Relaxed structures from a DFT study of these cases:
- a layer of atomic F on the Rh(100) surface; 10.4 F atoms/nm²
- subsurface interstitial F under the Rh(100) surface
- inward diffusion of F at the Rh(100) surface
- outward diffusion of F at the Rh(100) surface
- the transition state for diffusion of F into the Rh(100) surface

They can include metastable forms, forms that only their symmetry keeps from distorting, and reference structures, such as a clean host or a free molecule. Many lattices were held, and may come from another functional. Learned potentials proposed many of the starting structures, and made any amorphous part.

A slab (6 F and 48 Rh atoms), relaxed in rev-vdW-DF2 with the first 16 atoms held:
54
Lattice="7.6136 0 0 0 7.6136 0 0 0 23" pbc="T T F"
Rh 1.903 0 5.5
Rh 5.71 0 5.5
Rh 0 1.903 5.5
Rh 3.807 1.903 5.5
Rh 1.903 3.807 5.5
Rh 5.71 3.807 5.5
Rh 0 5.71 5.5
Rh 3.807 5.71 5.5
Rh 0 0 7.403
Rh 3.807 0 7.403
Rh 1.903 1.903 7.403
Rh 5.71 1.903 7.403
Rh 0 3.807 7.403
Rh 3.807 3.807 7.403
Rh 1.903 5.71 7.403
Rh 5.71 5.71 7.403
Rh 1.9 0 9.301
Rh 5.707 0 9.301
Rh 0.004 1.904 9.301
Rh 3.811 1.904 9.301
Rh 1.905 3.805 9.294
Rh 5.712 3.805 9.294
Rh 3.805 5.712 9.294
Rh 7.612 5.712 9.294
Rh 1.909 1.91 11.209
Rh 5.716 1.91 11.209
Rh 0.001 3.817 11.221
Rh 3.807 3.817 11.221
Rh 1.903 5.7 11.221
Rh 5.71 5.7 11.221
Rh 3.801 7.607 11.209
Rh 7.608 7.607 11.209
Rh 3.787 1.912 13.098
Rh 7.594 1.912 13.098
Rh 1.897 3.83 13.135
Rh 5.704 3.83 13.134
Rh 0.004 5.686 13.135
Rh 3.811 5.686 13.135
Rh 1.923 7.605 13.099
Rh 5.73 7.605 13.099
Rh 3.762 0.066 14.944
Rh 7.569 0.066 14.944
Rh 1.948 1.838 14.944
Rh 5.755 1.838 14.944
Rh 0.031 3.746 15.022
Rh 3.838 3.746 15.023
Rh 1.873 5.772 15.023
Rh 5.68 5.772 15.023
F 2.853 4.756 16.52
F 6.66 4.756 16.52
F 0.994 2.65 16.555
F 4.801 2.65 16.555
F 0.905 6.863 16.555
F 4.712 6.863 16.555

A slab (6 F and 48 Rh atoms), relaxed in rev-vdW-DF2 with the first 16 atoms held:
54
Lattice="7.6136 0 0 0 7.6136 0 0 0 23" pbc="T T F"
Rh 1.903 0 5.5
Rh 5.71 0 5.5
Rh 0 1.903 5.5
Rh 3.807 1.903 5.5
Rh 1.903 3.807 5.5
Rh 5.71 3.807 5.5
Rh 0 5.71 5.5
Rh 3.807 5.71 5.5
Rh 0 0 7.403
Rh 3.807 0 7.403
Rh 1.903 1.903 7.403
Rh 5.71 1.903 7.403
Rh 0 3.807 7.403
Rh 3.807 3.807 7.403
Rh 1.903 5.71 7.403
Rh 5.71 5.71 7.403
Rh 1.904 0 9.295
Rh 5.71 0 9.29
Rh 3.803 1.907 9.295
Rh 7.612 1.902 9.298
Rh 1.903 3.806 9.308
Rh 5.71 3.807 9.295
Rh 0.004 5.707 9.295
Rh 3.808 5.711 9.298
Rh 3.815 0.002 11.217
Rh 1.903 1.894 11.21
Rh 5.708 1.896 11.217
Rh 3.816 3.808 11.21
Rh 7.604 3.806 11.21
Rh 1.904 5.72 11.21
Rh 5.712 5.718 11.217
Rh 7.606 7.612 11.217
Rh 1.904 0.001 13.097
Rh 3.833 1.879 13.101
Rh 7.609 1.898 13.133
Rh 1.904 3.808 13.1
Rh 5.711 3.808 13.097
Rh 3.814 5.717 13.134
Rh 7.589 5.737 13.101
Rh 5.711 0.001 13.161
Rh 1.861 1.971 14.943
Rh 0.068 3.764 14.943
Rh 3.739 3.85 14.943
Rh 1.946 5.642 14.943
Rh 3.757 0.026 15.02
Rh 5.684 1.954 15.02
Rh 5.736 5.66 15.02
Rh 0.05 7.588 15.02
F 6.734 1.024 16.54
F 2.74 1.069 16.533
F 4.647 2.975 16.533
F 6.778 4.644 16.533
F 1.071 6.55 16.533
F 4.69 6.594 16.54

A slab (6 F and 48 Rh atoms), relaxed in rev-vdW-DF2 with the first 16 atoms held:
54
Lattice="7.6136 0 0 0 7.6136 0 0 0 23" pbc="T T F"
Rh 1.903 0 5.5
Rh 5.71 0 5.5
Rh 0 1.903 5.5
Rh 3.807 1.903 5.5
Rh 1.903 3.807 5.5
Rh 5.71 3.807 5.5
Rh 0 5.71 5.5
Rh 3.807 5.71 5.5
Rh 0 0 7.403
Rh 3.807 0 7.403
Rh 1.903 1.903 7.403
Rh 5.71 1.903 7.403
Rh 0 3.807 7.403
Rh 3.807 3.807 7.403
Rh 1.903 5.71 7.403
Rh 5.71 5.71 7.403
Rh 1.906 0.003 9.297
Rh 3.809 1.905 9.294
Rh 7.608 1.898 9.295
Rh 1.902 3.805 9.301
Rh 5.713 3.81 9.297
Rh 0.002 5.712 9.294
Rh 3.802 5.705 9.295
Rh 5.709 7.612 9.301
Rh 3.808 0 11.208
Rh 1.903 1.905 11.208
Rh 5.708 1.906 11.22
Rh 0.001 3.807 11.208
Rh 3.81 3.805 11.22
Rh 1.901 5.713 11.22
Rh 5.71 5.711 11.208
Rh 0.003 7.612 11.22
Rh 1.914 0.01 13.081
Rh 3.833 1.93 13.13
Rh 7.608 1.898 13.135
Rh 1.888 3.791 13.118
Rh 5.721 3.818 13.081
Rh 0.027 5.737 13.13
Rh 3.801 5.705 13.135
Rh 5.694 7.598 13.118
Rh 7.588 0 14.999
Rh 1.874 1.932 14.963
Rh 5.71 1.878 14.999
Rh 0.028 3.777 14.963
Rh 3.782 3.807 15
Rh 1.903 5.685 15
Rh 5.68 5.739 14.963
Rh 3.835 7.584 14.963
F 2.778 0.874 16.496
F 6.987 1.277 16.544
F 4.64 2.735 16.525
F 6.584 4.681 16.496
F 3.172 5.075 16.546
F 0.832 6.543 16.526

A slab (6 F and 48 Rh atoms), relaxed in rev-vdW-DF2 with the first 16 atoms held:
54
Lattice="7.6136 0 0 0 7.6136 0 0 0 23" pbc="T T F"
Rh 1.903 0 5.5
Rh 5.71 0 5.5
Rh 0 1.903 5.5
Rh 3.807 1.903 5.5
Rh 1.903 3.807 5.5
Rh 5.71 3.807 5.5
Rh 0 5.71 5.5
Rh 3.807 5.71 5.5
Rh 0 0 7.403
Rh 3.807 0 7.403
Rh 1.903 1.903 7.403
Rh 5.71 1.903 7.403
Rh 0 3.807 7.403
Rh 3.807 3.807 7.403
Rh 1.903 5.71 7.403
Rh 5.71 5.71 7.403
Rh 0 1.904 9.314
Rh 3.803 1.908 9.299
Rh 1.906 3.81 9.29
Rh 5.707 3.811 9.298
Rh 0.004 5.706 9.299
Rh 3.804 5.707 9.291
Rh 1.908 7.61 9.298
Rh 5.709 7.612 9.314
Rh 1.915 1.905 11.205
Rh 5.706 1.907 11.238
Rh 0.001 3.819 11.205
Rh 3.813 3.801 11.222
Rh 1.897 5.716 11.222
Rh 5.708 5.698 11.206
Rh 0.003 7.609 11.238
Rh 3.795 7.611 11.206
Rh 0.089 1.992 13.045
Rh 3.82 1.904 13.12
Rh 1.924 3.827 13.147
Rh 5.707 3.795 13.122
Rh 0.001 5.724 13.12
Rh 3.781 5.684 13.15
Rh 5.616 7.519 13.052
Rh 1.892 7.611 13.122
F 6.66 0.951 14.669
Rh 3.861 0.024 14.991
Rh 1.847 1.888 14.981
Rh 7.598 3.75 14.981
Rh 3.782 3.831 14.965
Rh 1.928 5.685 14.965
Rh 5.735 5.764 14.991
Rh 5.452 2.108 15.832
Rh 0.204 7.355 15.831
F 2.802 0.916 16.574
F 6.627 4.705 16.575
F 4.253 3.28 16.897
F 1.376 6.157 16.896
F 6.635 0.924 17.096

A slab (6 F and 48 Rh atoms), relaxed in rev-vdW-DF2 with the first 16 atoms held:
54
Lattice="7.6136 0 0 0 7.6136 0 0 0 23" pbc="T T F"
Rh 1.903 0 5.5
Rh 5.71 0 5.5
Rh 0 1.903 5.5
Rh 3.807 1.903 5.5
Rh 1.903 3.807 5.5
Rh 5.71 3.807 5.5
Rh 0 5.71 5.5
Rh 3.807 5.71 5.5
Rh 0 0 7.403
Rh 3.807 0 7.403
Rh 1.903 1.903 7.403
Rh 5.71 1.903 7.403
Rh 0 3.807 7.403
Rh 3.807 3.807 7.403
Rh 1.903 5.71 7.403
Rh 5.71 5.71 7.403
Rh 1.899 0.007 9.301
Rh 5.716 0.006 9.3
Rh 0.001 1.905 9.287
Rh 3.805 1.914 9.299
Rh 1.9 3.804 9.299
Rh 5.717 3.802 9.301
Rh 0.011 5.709 9.299
Rh 3.802 5.705 9.315
Rh 3.811 0 11.221
Rh 1.907 1.888 11.212
Rh 5.708 1.905 11.219
Rh 3.812 3.802 11.21
Rh 7.599 3.81 11.212
Rh 1.899 5.715 11.21
Rh 5.711 5.714 11.221
Rh 0.001 7.611 11.219
Rh 5.719 0.009 13.053
Rh 3.8 1.885 13.117
Rh 7.595 1.884 13.12
Rh 1.875 3.778 13.104
Rh 5.708 3.823 13.127
Rh 3.755 5.658 13.097
Rh 7.595 5.704 13.117
Rh 1.92 7.611 13.127
Rh 5.678 1.93 14.94
Rh 1.873 1.966 14.935
Rh 0.064 3.776 14.935
Rh 0.026 7.581 14.94
Rh 3.803 3.857 14.974
Rh 1.954 5.706 14.974
F 4.832 6.737 15.107
Rh 3.244 0.057 15.926
Rh 5.769 5.148 15.924
F 6.487 0.776 16.469
F 4.242 2.394 16.492
F 0.491 6.145 16.492
F 1.825 1.104 16.858
F 6.814 3.728 16.857

A slab (6 F and 48 Rh atoms), relaxed in rev-vdW-DF2 with the first 16 atoms held:
54
Lattice="7.6136 0 0 0 7.6136 0 0 0 23" pbc="T T F"
Rh 1.903 0 5.5
Rh 5.71 0 5.5
Rh 0 1.903 5.5
Rh 3.807 1.903 5.5
Rh 1.903 3.807 5.5
Rh 5.71 3.807 5.5
Rh 0 5.71 5.5
Rh 3.807 5.71 5.5
Rh 0 0 7.403
Rh 3.807 0 7.403
Rh 1.903 1.903 7.403
Rh 5.71 1.903 7.403
Rh 0 3.807 7.403
Rh 3.807 3.807 7.403
Rh 1.903 5.71 7.403
Rh 5.71 5.71 7.403
Rh 1.907 0 9.323
Rh 3.804 1.904 9.323
Rh 7.571 1.91 9.277
Rh 1.895 3.849 9.284
Rh 5.7 3.799 9.317
Rh 0.01 5.718 9.317
Rh 3.815 5.668 9.284
Rh 5.752 7.606 9.277
Rh 1.731 2.065 11.062
Rh 3.979 7.452 11.063
Rh 0.001 0.005 11.286
Rh 5.709 1.897 11.286
Rh 3.807 3.791 11.287
Rh 7.575 3.844 11.264
Rh 1.903 5.725 11.287
Rh 5.749 5.672 11.264
F 2.854 0.951 12.31
Rh 5.705 0.005 13.229
Rh 0.007 1.899 13.229
Rh 1.921 3.789 13.194
Rh 5.752 3.84 13.179
Rh 3.79 5.728 13.195
Rh 7.572 5.675 13.179
Rh 4.059 2.057 13.488
Rh 1.65 7.458 13.489
Rh 1.879 1.949 15.082
Rh 0.057 3.764 15.071
Rh 5.653 5.751 15.071
Rh 3.83 7.566 15.083
Rh 3.758 3.954 15.156
Rh 1.953 5.56 15.156
Rh 5.779 1.916 15.31
Rh 7.543 7.602 15.309
F 2.856 0.952 16.615
F 6.662 4.758 16.59
F 4.642 2.977 16.696
F 1.068 6.542 16.693
F 6.658 0.949 16.899

A slab (6 F and 48 Rh atoms), relaxed in rev-vdW-DF2 with the first 16 atoms held:
54
Lattice="7.6136 0 0 0 7.6136 0 0 0 23" pbc="T T F"
Rh 1.903 0 5.5
Rh 5.71 0 5.5
Rh 0 1.903 5.5
Rh 3.807 1.903 5.5
Rh 1.903 3.807 5.5
Rh 5.71 3.807 5.5
Rh 0 5.71 5.5
Rh 3.807 5.71 5.5
Rh 0 0 7.403
Rh 3.807 0 7.403
Rh 1.903 1.903 7.403
Rh 5.71 1.903 7.403
Rh 0 3.807 7.403
Rh 3.807 3.807 7.403
Rh 1.903 5.71 7.403
Rh 5.71 5.71 7.403
Rh 5.711 0.008 9.31
Rh 0.001 1.894 9.29
Rh 3.796 1.905 9.295
Rh 1.896 3.808 9.308
Rh 5.713 3.815 9.322
Rh 0.003 5.721 9.29
Rh 3.807 5.704 9.304
Rh 1.906 7.609 9.292
Rh 0 0.003 11.231
Rh 1.886 1.886 11.207
Rh 5.678 1.855 11.177
Rh 0.076 3.832 11.154
Rh 3.77 3.809 11.215
Rh 1.907 5.727 11.234
Rh 5.715 5.748 11.208
Rh 3.798 7.597 11.208
F 6.09 3.567 12.651
Rh 1.88 0.001 13.12
Rh 3.74 1.863 13.057
Rh 1.871 3.794 13.14
Rh 3.799 5.738 13.13
Rh 5.697 0.021 13.16
Rh 0.047 1.828 13.228
Rh 0.013 5.753 13.154
Rh 4.857 3.7 14.308
Rh 1.935 1.963 15.024
Rh 7.59 3.783 15.011
Rh 2.028 5.552 14.999
Rh 3.799 7.589 14.991
Rh 5.683 5.913 15.103
Rh 0.152 7.544 15.124
Rh 5.818 1.679 15.311
Rh 3.263 3.751 16.065
F 2.767 0.785 16.579
F 6.591 4.758 16.565
F 1.069 6.36 16.609
F 7.064 0.968 16.794
F 4.737 2.545 16.881

A slab (6 F and 48 Rh atoms), relaxed in rev-vdW-DF2 with the first 16 atoms held:
54
Lattice="7.6136 0 0 0 7.6136 0 0 0 23" pbc="T T F"
Rh 1.903 0 5.5
Rh 5.71 0 5.5
Rh 0 1.903 5.5
Rh 3.807 1.903 5.5
Rh 1.903 3.807 5.5
Rh 5.71 3.807 5.5
Rh 0 5.71 5.5
Rh 3.807 5.71 5.5
Rh 0 0 7.403
Rh 3.807 0 7.403
Rh 1.903 1.903 7.403
Rh 5.71 1.903 7.403
Rh 0 3.807 7.403
Rh 3.807 3.807 7.403
Rh 1.903 5.71 7.403
Rh 5.71 5.71 7.403
Rh 5.718 0.008 9.324
Rh 3.848 1.895 9.276
Rh 7.609 1.898 9.323
Rh 1.902 3.805 9.333
Rh 5.663 3.822 9.272
Rh 3.798 5.702 9.33
Rh 7.605 5.752 9.275
Rh 1.919 7.566 9.272
Rh 2.079 1.722 11.059
Rh 7.432 3.983 11.059
Rh 0.005 0.003 11.295
Rh 5.713 1.908 11.295
Rh 3.8 3.792 11.29
Rh 1.889 5.704 11.29
Rh 5.669 5.756 11.285
Rh 3.852 7.573 11.285
F 0.881 2.784 12.259
Rh 1.88 0.02 13.184
Rh 3.815 1.91 13.197
Rh 5.73 3.783 13.184
Rh 0.006 5.719 13.197
Rh 3.834 5.737 13.246
Rh 5.663 7.566 13.239
Rh 2.052 3.956 13.419
Rh 7.418 1.708 13.565
Rh 1.893 1.946 15.112
Rh 0.043 3.797 15.112
Rh 5.691 5.723 15.086
Rh 3.82 7.595 15.086
Rh 3.803 3.902 15.163
Rh 1.999 5.707 15.163
Rh 5.59 1.941 15.269
Rh 0.037 7.493 15.269
F 2.854 0.936 16.651
F 6.702 0.992 16.741
F 6.645 4.758 16.651
F 4.597 2.988 16.781
F 1.089 6.505 16.782

A slab (6 F and 48 Rh atoms), relaxed in rev-vdW-DF2 with the first 16 atoms held:
54
Lattice="7.6136 0 0 0 7.6136 0 0 0 23" pbc="T T F"
Rh 1.903 0 5.5
Rh 5.71 0 5.5
Rh 0 1.903 5.5
Rh 3.807 1.903 5.5
Rh 1.903 3.807 5.5
Rh 5.71 3.807 5.5
Rh 0 5.71 5.5
Rh 3.807 5.71 5.5
Rh 0 0 7.403
Rh 3.807 0 7.403
Rh 1.903 1.903 7.403
Rh 5.71 1.903 7.403
Rh 0 3.807 7.403
Rh 3.807 3.807 7.403
Rh 1.903 5.71 7.403
Rh 5.71 5.71 7.403
Rh 1.901 0.002 9.318
Rh 5.738 0.002 9.28
Rh 0.002 1.898 9.321
Rh 3.816 1.942 9.276
Rh 1.895 3.781 9.29
Rh 5.703 3.811 9.313
Rh 3.808 5.709 9.327
Rh 7.577 5.702 9.275
Rh 3.962 0.151 11.081
Rh 1.755 5.566 11.082
Rh 7.603 0.005 11.279
Rh 1.9 1.913 11.259
Rh 5.746 1.931 11.27
Rh 3.805 3.815 11.275
Rh 7.582 3.773 11.252
Rh 5.709 5.725 11.276
F 2.683 6.85 12.357
Rh 3.756 1.864 13.146
Rh 7.57 1.956 13.189
Rh 1.906 3.792 13.209
Rh 5.729 3.816 13.151
Rh 0.035 5.746 13.157
Rh 5.706 7.612 13.237
Rh 3.952 5.561 13.361
Rh 1.643 0.159 13.807
Rh 5.689 1.959 15.016
Rh 0.023 3.806 15.055
Rh 3.776 3.763 15.107
Rh 1.968 5.599 15.122
Rh 5.742 5.57 15.12
Rh 3.819 7.575 15.155
Rh 1.803 2.138 15.287
Rh 7.344 0.137 15.369
F 0.95 6.603 16.602
F 5.513 7.268 16.577
F 2.768 0.968 16.659
F 4.722 2.804 16.664
F 6.771 4.64 16.703

A slab (6 F and 48 Rh atoms), relaxed in rev-vdW-DF2 with the first 16 atoms held:
54
Lattice="7.6136 0 0 0 7.6136 0 0 0 23" pbc="T T F"
Rh 1.903 0 5.5
Rh 5.71 0 5.5
Rh 0 1.903 5.5
Rh 3.807 1.903 5.5
Rh 1.903 3.807 5.5
Rh 5.71 3.807 5.5
Rh 0 5.71 5.5
Rh 3.807 5.71 5.5
Rh 0 0 7.403
Rh 3.807 0 7.403
Rh 1.903 1.903 7.403
Rh 5.71 1.903 7.403
Rh 0 3.807 7.403
Rh 3.807 3.807 7.403
Rh 1.903 5.71 7.403
Rh 5.71 5.71 7.403
Rh 0 1.903 9.309
Rh 3.803 1.908 9.3
Rh 1.905 3.808 9.289
Rh 5.709 3.812 9.298
Rh 0.005 5.706 9.3
Rh 3.803 5.706 9.293
Rh 1.909 7.612 9.298
Rh 5.706 7.61 9.314
Rh 1.909 1.902 11.203
Rh 5.705 1.902 11.237
Rh 3.815 3.8 11.216
Rh 7.612 3.813 11.204
Rh 1.898 5.718 11.216
Rh 5.707 5.704 11.21
Rh 3.8 7.611 11.21
Rh 7.613 7.607 11.236
Rh 0.057 1.96 13.038
Rh 3.824 1.9 13.111
Rh 1.91 3.813 13.129
Rh 5.7 3.797 13.118
Rh 7.61 5.728 13.111
Rh 5.618 7.521 13.093
Rh 1.893 7.604 13.117
Rh 3.769 5.672 13.158
F 6.662 0.954 14.767
Rh 1.864 1.924 14.933
Rh 0.022 3.766 14.934
Rh 3.819 0.029 14.992
Rh 3.789 3.817 14.966
Rh 1.915 5.69 14.967
Rh 5.74 5.722 14.992
Rh 5.28 1.962 15.903
Rh 0.058 7.185 15.9
F 2.468 0.707 16.529
F 6.414 4.372 16.529
F 3.974 3.083 16.903
F 1.178 5.88 16.9
F 6.447 0.734 17.161

A slab (6 F and 48 Rh atoms), relaxed in rev-vdW-DF2 with the first 16 atoms held:
54
Lattice="7.6136 0 0 0 7.6136 0 0 0 23" pbc="T T F"
Rh 1.903 0 5.5
Rh 5.71 0 5.5
Rh 0 1.903 5.5
Rh 3.807 1.903 5.5
Rh 1.903 3.807 5.5
Rh 5.71 3.807 5.5
Rh 0 5.71 5.5
Rh 3.807 5.71 5.5
Rh 0 0 7.403
Rh 3.807 0 7.403
Rh 1.903 1.903 7.403
Rh 5.71 1.903 7.403
Rh 0 3.807 7.403
Rh 3.807 3.807 7.403
Rh 1.903 5.71 7.403
Rh 5.71 5.71 7.403
Rh 1.909 0.001 9.296
Rh 0.001 1.907 9.305
Rh 3.803 1.909 9.302
Rh 1.905 3.81 9.287
Rh 5.71 3.814 9.305
Rh 0.004 5.707 9.3
Rh 3.805 5.707 9.293
Rh 5.706 7.609 9.311
Rh 0.004 0.004 11.234
Rh 1.907 1.903 11.208
Rh 5.704 1.891 11.244
Rh -0.001 3.808 11.207
Rh 3.813 3.801 11.211
Rh 1.89 5.72 11.207
Rh 5.71 5.712 11.209
Rh 3.799 7.611 11.208
Rh 0.037 1.94 13.06
Rh 3.824 1.899 13.113
Rh 1.91 3.803 13.122
Rh 5.703 3.8 13.11
Rh 3.757 5.671 13.148
Rh 7.613 5.716 13.13
Rh 1.891 7.597 13.12
Rh 5.637 7.559 13.087
F 6.73 0.933 14.923
Rh 1.902 1.947 14.908
Rh 0.011 3.805 14.924
Rh 5.703 5.69 14.927
Rh 3.784 0.009 14.991
Rh 3.855 3.804 14.987
Rh 1.933 5.68 14.984
Rh 5.206 1.823 15.986
Rh 7.555 6.975 15.972
F 2.249 0.607 16.482
F 6.787 3.121 16.645
F 3.857 2.985 16.907
F 1.039 5.602 16.907
F 6.208 0.356 17.219

A slab (6 F and 48 Rh atoms), relaxed in rev-vdW-DF2 with the first 16 atoms held:
54
Lattice="7.6136 0 0 0 7.6136 0 0 0 23" pbc="T T F"
Rh 1.903 0 5.5
Rh 5.71 0 5.5
Rh 0 1.903 5.5
Rh 3.807 1.903 5.5
Rh 1.903 3.807 5.5
Rh 5.71 3.807 5.5
Rh 0 5.71 5.5
Rh 3.807 5.71 5.5
Rh 0 0 7.403
Rh 3.807 0 7.403
Rh 1.903 1.903 7.403
Rh 5.71 1.903 7.403
Rh 0 3.807 7.403
Rh 3.807 3.807 7.403
Rh 1.903 5.71 7.403
Rh 5.71 5.71 7.403
Rh 1.905 0 9.297
Rh 5.713 0.002 9.297
Rh 3.807 1.902 9.301
Rh 7.611 1.903 9.321
Rh 1.904 3.803 9.295
Rh 5.709 3.802 9.294
Rh 3.808 5.713 9.291
Rh 7.612 5.71 9.29
Rh 7.612 0.006 11.225
Rh 1.928 1.9 11.203
Rh 5.72 1.902 11.24
Rh 3.815 3.825 11.194
Rh 7.607 3.814 11.204
Rh 1.89 5.714 11.197
Rh 5.719 5.705 11.19
Rh 3.818 7.599 11.213
Rh 5.727 0.044 13.117
Rh 3.79 1.864 13.098
Rh 5.715 3.787 13.09
Rh 1.983 3.883 13.088
Rh 0 5.709 13.122
Rh 3.818 5.728 13.134
Rh 1.887 7.571 13.074
F 0.371 2.091 13.354
Rh 1.736 1.888 14.87
Rh 5.702 5.716 14.93
Rh 7.535 0.04 15.017
Rh 5.668 1.898 14.954
Rh 3.787 3.822 14.954
Rh 7.544 3.791 15.034
Rh 1.879 5.671 15.008
Rh 3.852 7.605 15.036
F 2.85 1.365 16.411
F 4.945 3.1 16.527
F 3.201 6.252 16.536
Rh 7.56 5.705 16.655
F 7.577 0.055 17.16
F 0.08 3.772 17.194

A slab (6 F and 48 Rh atoms), relaxed in rev-vdW-DF2 with the first 16 atoms held:
54
Lattice="7.6136 0 0 0 7.6136 0 0 0 23" pbc="T T F"
Rh 1.903 0 5.5
Rh 5.71 0 5.5
Rh 0 1.903 5.5
Rh 3.807 1.903 5.5
Rh 1.903 3.807 5.5
Rh 5.71 3.807 5.5
Rh 0 5.71 5.5
Rh 3.807 5.71 5.5
Rh 0 0 7.403
Rh 3.807 0 7.403
Rh 1.903 1.903 7.403
Rh 5.71 1.903 7.403
Rh 0 3.807 7.403
Rh 3.807 3.807 7.403
Rh 1.903 5.71 7.403
Rh 5.71 5.71 7.403
Rh 3.811 1.905 9.303
Rh 7.609 1.898 9.306
Rh 1.909 3.813 9.307
Rh 5.705 3.816 9.299
Rh 0.001 5.714 9.303
Rh 3.809 5.712 9.287
Rh 1.913 7.608 9.299
Rh 5.708 7.612 9.293
Rh 3.796 0.005 11.208
Rh 1.899 1.907 11.235
Rh 5.708 1.906 11.203
Rh 0.004 3.801 11.235
Rh 3.814 3.804 11.219
Rh 1.901 5.717 11.219
Rh 5.716 5.699 11.209
Rh 0.003 7.611 11.203
Rh 1.886 0.013 13.14
Rh 3.808 1.885 13.129
Rh 7.583 1.872 13.051
Rh 1.927 3.83 13.075
Rh 5.722 3.79 13.14
Rh 3.789 5.694 13.107
Rh 7.595 5.711 13.129
Rh 5.677 7.58 13.097
Rh 3.806 3.815 14.933
Rh 1.913 5.707 14.935
Rh 5.697 5.781 14.949
Rh 3.879 7.603 14.949
Rh 5.672 1.921 14.966
Rh 0.016 7.573 14.966
F 0.94 2.836 15.072
Rh 1.926 1.278 15.944
Rh 6.996 3.828 15.939
F 6.767 1.056 16.578
F 3.127 2.874 16.638
F 0.981 5.017 16.639
F 5.649 4.964 16.89
F 3.063 7.546 16.895

A slab (6 F and 48 Rh atoms), relaxed in rev-vdW-DF2 with the first 16 atoms held:
54
Lattice="7.6136 0 0 0 7.6136 0 0 0 23" pbc="T T F"
Rh 1.903 0 5.5
Rh 5.71 0 5.5
Rh 0 1.903 5.5
Rh 3.807 1.903 5.5
Rh 1.903 3.807 5.5
Rh 5.71 3.807 5.5
Rh 0 5.71 5.5
Rh 3.807 5.71 5.5
Rh 0 0 7.403
Rh 3.807 0 7.403
Rh 1.903 1.903 7.403
Rh 5.71 1.903 7.403
Rh 0 3.807 7.403
Rh 3.807 3.807 7.403
Rh 1.903 5.71 7.403
Rh 5.71 5.71 7.403
Rh 1.907 -0.001 9.299
Rh 3.808 1.901 9.294
Rh 7.609 1.9 9.31
Rh 1.903 3.805 9.294
Rh 5.708 3.806 9.292
Rh 0.002 5.712 9.293
Rh 3.81 5.711 9.299
Rh 5.714 7.613 9.296
Rh 3.822 0.003 11.21
Rh 7.612 0.023 11.239
Rh 1.903 1.902 11.204
Rh 5.731 1.907 11.248
Rh 3.812 3.805 11.195
Rh 7.607 3.793 11.203
Rh 1.883 5.715 11.196
Rh 5.727 5.705 11.198
Rh 5.696 0.03 13.104
Rh 3.802 1.901 13.086
Rh 5.706 3.796 13.089
Rh 1.972 3.871 13.094
Rh 3.801 5.719 13.1
Rh 7.611 5.697 13.109
Rh 1.895 7.573 13.074
F 0.352 2.128 13.596
Rh 1.847 1.809 14.985
Rh 7.536 3.766 14.998
Rh 3.773 3.861 14.955
Rh 1.979 5.721 15.02
Rh 5.694 5.731 14.954
Rh 3.857 7.555 14.963
Rh 7.609 7.581 14.97
Rh 5.577 1.911 15.05
F 6.739 0.974 16.542
F 2.965 1.115 16.487
F 4.782 3.181 16.586
Rh 0.005 5.633 16.551
F 0.068 3.634 17.13
F 2.135 5.853 17.073
